Calculated properties

crystal & case & method & remark & result \\
\hline
clean (0001)-oriented α-Al2O3 surface & C atom (in C2H3O2; bonded to 3 H and C) of reacted acetic acid (split into C2H3O2 (on Al) and H (on O)), surface coverage 0.73 nm⁻² & PBEsol ΔSCF on r²SCAN+rVV10 geometries & other products may be lower & C 1s binding energy (referenced to the vacuum level of the adsorbate-free surface, calibrated to one measured line) 290.64 eV \\
Al(CH3CH(CH2)CH3)Br* → AlBr* + CH3CH(CH2)CH3* on the Al-terminated Al3Ta(110) surface & - & RPBE//rev-vdW-DF2 & this method puts whole depositions too far uphill; the surface itself rearranges & reaction energy E_rxn, non-interacting separate adsorbates 0.61 eV \\
wz-GaN with a cation-site B concentration of 4.17% & (0001) thin film under +2% biaxial strain, one quasirandom Ga46B2N48 supercell, monodomain state & GGA-PBEsol & not checked against measurements & piezoelectric stress coefficient e33 0.96 C/m2; piezoelectric stress coefficient e31 -0.22 C/m2; piezoelectric stress coefficient e15 -0.16 C/m2; clamped-film piezoelectric coefficient e31,f -0.46 C/m2 \\
trisilylamine adsorbed on bare Pt(111) & coverage 0.94 per nm², reacted: split into Si3NH3 (on Pt) and 6 × H (on Pt), 6 Si-H bonds opened & vdW-DF2 & the same calculation in r2SCAN+rVV10 missed its lab check & adsorption energy of the reacted state relative to the gas-phase molecule (negative if exothermic) -3.24 eV \\